HSE predicts that TlLiTeSe₃ (Cmcm) has a calculated band gap of 0.0 eV.
HSE predicts that C₁₆H₁₉IO₃S (P1̄) has a calculated band gap of 4.0 eV.
r2SCAN+U predicts that Ba2CuCr2F14 (C2/c) has a calculated band gap of 1.3 eV.
HSE predicts that Sr₃LuB₃O₉ (R3̄) has a calculated band gap of 6.6 eV.
HSE predicts that the strontium molybdenum nitride Sr₅Mo₂N₇ (P1̄) has a calculated band gap of 2.1 eV.
HSE predicts that the thallium zirconium sulfide Tl₂Zr₃S₆ (C2/m) has a calculated band gap of 0.0 eV.
HSE gives the lithium calcium manganese chloride LiCaMnCl₅ (C2/c) a calculated band gap of 5.9 eV.
HSE gives SnPbBrCl₃ (Cmcm) a calculated band gap of 3.0 eV.
r²SCAN predicts that Ba2LaCu5S6 (C2/m) has a calculated band gap of 1.1 eV.
r²SCAN gives Y₂Ru₂In₃ intermetallic (C2/m) a calculated band gap of 0.0 eV.
HSE predicts that the strontium vanadium oxide Sr₄V₃O₁₀ (Immm) has a calculated band gap of 0.0 eV.
HSE gives MnHP₂O₇ (P2₁/c) a calculated band gap of 3.8 eV.
HSE gives Fe₄OF₇ (Cm) a calculated band gap of 1.9 eV.
HSE gives BaCaS2 (P4/nmm) a calculated band gap of 3.0 eV.
HSE gives SrAgPaS4 (Imma) a calculated band gap of 1.9 eV.
HSE gives SbPO4 (Cmcm) a calculated band gap of 5.0 eV.
HSE gives MgIr₂Sn₂ intermetallic (P3̄m1) a calculated band gap of 0.0 eV.
HSE gives In3AlAs4 (P-43m) a calculated band gap of 1.0 eV.
HSE predicts that TiPd₃Sn intermetallic (Cmcm) has a calculated band gap of 0.0 eV.
HSE predicts that the cesium magnesium hydride Cs₃MgH₅ (I4/mcm) has a calculated band gap of 3.5 eV.
HSE gives GeWF6 (R-3) a calculated band gap of 2.0 eV.
HSE gives the ytterbium bismuth bromide YbBiBr₆ (R3) a calculated band gap of 2.2 eV.
HSE gives Ce3NpZr2N6 (C2/m) a calculated band gap of 0.0 eV.
HSE gives the rubidium actinium neptunium sulfide Rb₂Ac₂NpS₆ (C2/m) a calculated band gap of 2.8 eV.
r²SCAN gives BaAlB₄O₈(OH)·H₂O (C2/c) a calculated band gap of 6.1 eV.
HSE predicts that KYF4 (P31) has a calculated band gap of 9.2 eV.
HSE predicts that the copper manganese nitride CuMn₁₀N₈ (C2/m) has a calculated band gap of 0.0 eV.
HSE gives the rhenium phosphide Re₆P₁₃ (R3̄) a calculated band gap of 0.0 eV.
r²SCAN gives the lanthanum nickel carbide La₃NiC₄ (C2/m) a calculated band gap of 0.0 eV.
HSE gives C₁₂H₈O₄Pb (C2/c) a calculated band gap of 2.8 eV.
HSE gives the sodium phosphide NaP₁₅ (P1̄) a calculated band gap of 2.0 eV.
r²SCAN gives Cu6Au3Ga (P21/m) a calculated band gap of 0.0 eV.